Simulation summary

ωB97M-V/C-PCM//B3LYP-D4 with no outer waters run on [Ru(H2O)6]³⁺(aq) + C2H3N4⁻(aq) ⇌ [Ru(C2H4N4)(OH)(H2O)4]²⁺(aq) + H2O, ligand, in any protonation state: 3-amino-1,2,4-triazole (remark: the same calculation in ωB97M-V/SMD missed its lab check) finished: log10 K_assoc at T = 25 °C = 43.5
G0W0@r2SCAN + r2SCAN+rVV10 relaxation energies run on cristobalite-like GeSe2 [I-42d], Cl on Se's site (remark: a charge may not be stable; not converged with the cell's size; not checked against measurements) finished: (+/0) level relative to the valence band maximum = 1.53 eV, (0/−) level relative to the valence band maximum = 1.47 eV
DFT-r2SCAN run on Ni diffusion along the Σ7 (321)[-111] symmetric tilt grain boundary in bcc W (remark: this method missed its lab check) finished: E_segr vs the solute in its ground-state site in bulk W (<0 = bound) = -1.43 eV
ωB97M-V//ωB97X-D3(BJ) run on gas-phase dissociative electron attachment e⁻ + HfH(iPr)3 → HfH(iPr)2 + iPr⁻ (remark: not checked against measurements) finished: reaction threshold energy from thermochemistry at 0 K = 3.54 eV
DFT (LDA) run on wurtzite Al0.75Sc0.25N with B on 8.33% of the cation sites, stress-free, one quasi-random Al32Sc12B4N48 cell, uniform polarization reversal through the layered hexagonal structure (remark: not checked against measurements) finished: ferroelectric switching barrier = 123.5 meV per formula unit, energy of the polarization-reversed state with respect to the starting state, for a fixed dopant arrangement = 3.6 meV per formula unit
r2SCAN+rVV10 run on surface-fluorinated wurtzite ZnO(0001) bearing 5.6 × 10¹⁴ bridging F/cm², after adsorption of 3.7 × 10¹⁴ HF molecules/cm², removal of one surface atom as ZnF2(g), 1.08 nm² cell (remark: not checked against measurements; a rebuilt layer, which a real surface needn't reach; an upper bound; the polar slab has an unscreened field) finished: energy of removal at the most favourable site found, using surface ligands where any are needed = 4.26 eV
HSE06-D3(BJ)//r2SCAN+rVV10 run on wurtzite CoO(0001) with 5.7 bridging OH per nm² (a model of native cobalt oxide), reaction O-H* + Ru(EtCp)2 → O-Ru(EtCp)* + EtCpH (Ru(EtCp)2 = bis(ethylcyclopentadienyl)ruthenium) at a full inhibitor layer of aniline (bound by aniline + OH* → C6H6N* + H2O; 3.6 per nm²), 1.40 nm² cell (remark: not checked against measurements; a higher saddle may lie on the way; an unconfirmed saddle; other bonds change too) finished: TS energy relative to separated reactants = 2.90 eV, reaction barrier from the adsorbed state = 3.76 eV, ΔETS, inhibited minus uninhibited surface, each at its best site = 1.73 eV
DFT-r2SCAN run on Gd-substituted Al0.67Sc0.33N in the zinc blende structure, with a Gd cation site fraction of 4.17%, stress-free, one quasi-random Al30Sc16Gd2N48 cell (remark: not checked against measurements) finished: a-axis lattice constant = 4.577 Å
DFT-HSE06 run on α-quartz SiO2 [P3221], Bi on Si's site finished: minimum Bi–O interatomic distance in charge state +1 = 1.95 Å, off-center displacement of Bi (charge state +1) = 0.09 Å, minimum Bi–O interatomic distance in charge state 0 = 2.05 Å, off-center displacement of Bi (charge state 0) = 0.21 Å, minimum Bi–O interatomic distance in charge state -1 = 2.10 Å, off-center displacement of Bi (charge state -1) = 0.74 Å
HSE06 on r2SCAN geometries run on In-Ga-Zn oxide (amorphous, 1:4:1 metal atomic ratio), Zn atom (neighbours O at 1.95, 1.97, 2.05 and 2.09 Å; nearest metal Ga at 3.21 Å; 3.27 Å from the defect) at an O vacancy (charge +1; the missing O was bonded to 3 Ga; nearest metals Ga at 1.8 Å, Ga at 2.4 Å, Ga at 2.8 Å, Ga at 2.9 Å and Ga at 3.1 Å) (remark: a learned potential made the glass; this form is never the stable one in HSE06) finished: integrated s spin density within the atom's PAW sphere = 0.001 electrons, p-orbital spin population in the atom's PAW sphere = 0.001 electrons, d component of the site-projected spin magnetisation (PAW sphere) = 0.004 electrons
ωB97M-V//ωB97X-D3(BJ) run on gas-phase ligand exchange Pt(CH3)2(cod) + AlH3 → PtH(CH3)(cod) + AlH2(CH3), cod: 1,5-cyclooctadiene (remark: not checked against measurements; one step's saddle wasn't found in DFT) finished: 298 K enthalpy of the transition structure for elementary step 1 of 2 on the singlet PES relative to infinitely separated reactants = -56.2 kJ/mol
rev-vdW-DF2 run on (100) face of bare copper, ordered monolayer of the thiol C12H23F3S (R-SH → RS* + ½ H2, R = 12,12,12-trifluorododecyl), 3.16 molecules per nm², 1 per cell (remark: this kind of calculation missed its lab check; without the metal adatoms that real thiolates bind; such tilts were far too large) finished: tail tilt angle θ from the surface normal = 55 °
r2SCAN on r2SCAN+rVV10 geometries run on amorphous InGaZnO4 with 6.9 OH per nm², F atom (bonded to W, and to In of the surface; one of 2 alike) of intact adsorbed WF6, coverage 0.86 per nm² (remark: one small patch, and a learned potential made the glass; the surface is metastable, as it has a lower form; a bond of the surface opens) finished: Bader effective charge of fluorine in the ground state = -0.71 e, F Bader charge (core-hole state, incl. hole charge) = -0.02 e, adsorbate Bader electron gain in the core-hole state (overstates charge transfer) = 0.19, spread of the F 1s initial-state shifts across like atoms (highest minus lowest) = 0.16 eV
optB88-vdW//rev-vdW-DF2 run on the reaction CH3C(CH)O* → CH3CCH* + O* on Si-terminated CoSi2(111) (remark: the same calculation in rev-vdW-DF2 missed its lab check) finished: Ea from the adsorbed reactant = 1.30 eV
ωB97M-V//ωB97X-D3(BJ) run on the gas-phase dissociative ionization e⁻ + Fe(CO)3(NCMe) → Fe(CO)3⁺ + MeCN + 2 e⁻, NCMe: acetonitrile (remark: not checked against measurements; far from the other functionals) finished: reaction threshold energy from thermochemistry at 0 K = 7.79 eV
spin-polarized r2SCAN+rVV10 on geometries relaxed without spin run on wurtzite ZnO(0001) thin-film capacitor with its top and bottom Rh(111) electrodes shorted together, 8 cation planes thick, fcc Rh strained to fit the film, abrupt single-domain model (remark: the same calculation in r2SCAN+rVV10 missed its lab check; carriers spilled into the film in r2SCAN+rVV10, so barriers and fields reflect a pinned band edge, not the interface; includes any change in the interface's bonding) finished: change in electron Schottky barrier height on polarization reversal (P away from minus toward the electrode) = -0.70 eV
RPBE run on N in an interstitial site of the (112) symmetric tilt grain boundary about [1-10] in C11b WSi2, one solute atom per 0.82 nm² (remark: not checked against measurements) finished: interstitial segregation energy from bulk WSi2 at the lowest-energy segregation site (negative if exothermic) = -1.34 eV
B2GP-PLYP-D3(BJ)//ωB97X-D3(BJ) run on gas-phase dissociative electron attachment e⁻ + AlMe(SiH3) → AlMe + SiH3⁻ (remark: not checked against measurements) finished: reaction threshold energy from thermochemistry at 0 K = 0.22 eV
DFT-r2SCAN run on O vacancy with added N near the amorphous HfO2/amorphous In3GaZn2O8 interface, 2.9 Å into the amorphous In3GaZn2O8 from interface 1 (remark: one site in one model; not checked against measurements) finished: dissociation energy for release of a free N atom, defect charge q = 0 in both initial and final states = 3.68 eV
HSE06-D3//r2SCAN+rVV10 run on adsorbed BH3 on the hydroxylated (-111) surface of monoclinic ZrO2, with 4.5 bridging OH groups per nm², coverage 0.75 per nm², intact (remark: not checked against measurements; counts from the monomer, though the vapour can be largely dimers; a bond of the surface opens) finished: ΔE_ads (negative means binding) = -2.33 eV
ωB97M-V//ωB97X-D3(BJ) run on gaseous GaMe(iBu), name: isobutyl(methyl)gallium (remark: not checked against measurements) finished: vertical IE = 6.72 eV, adiabatic IP = 5.62 eV, EA_vert = 0.56 eV, adiabatic EA = 1.07 eV, anion VDE = 1.36 eV
r2SCAN on r2SCAN+rVV10 geometries run on adsorbate-free Si(100) with buckled Si-Si dimers in a p(2×2) arrangement, C atom (in C5H7O; bonded to 2 C, and to Si of the surface) of reacted acetylacetone (enol) (split into C5H7O (on Si) and OH (on Si)), coverage 0.85 per nm² (remark: other products may be lower; less sure, as electrons probably drifted into a level that the hole pulls down) finished: C Bader charge (core-hole state, incl. hole charge) = -1.43 e, adsorbate Bader electron gain in the core-hole state (overstates charge transfer) = 0.82
ωB97M-V/SMD//B3LYP-D4 run on Si–C bond cleavage by aqueous HF2⁻ in the low-k organosilicate cluster model SiF3-CH3, 1 further explicit water, etchant at 1 mol/L, an alternative to the lowest path found, associative path (remark: this method missed its lab check; with so few waters the separated reactants lie too high, so the etchant seems too reactive) finished: Δ‡G at 25 °C (greatest increase from the reactants or any preceding local minimum) = 124.4 kJ/mol
DFT (LDA) run on anatase TiO2 with 1 Sc for Ti and 1 Cl for O in 8 formula units, lowest arrangement found, stress-free, space group Cm, the ideal anatase cell's axes a ≤ b (remark: not checked against measurements; functionals give different space groups; the cell is polar, so this may be a frozen ferroelectric's response; includes local shifts around the defects) finished: point-charge polarization with formal ionic charges = 8.3 μC/cm²